Simulation summary

Calculations on diffusion of the pair of substitutional O and a vacancy on N sites along the Σ13 (510)[001] symmetric tilt grain boundary in rock-salt TiN with DFT-PBEsol (remark: not checked against measurements) yield a segregation energy relative to the same defect in bulk TiN (negative = favourable) of -0.54 eV.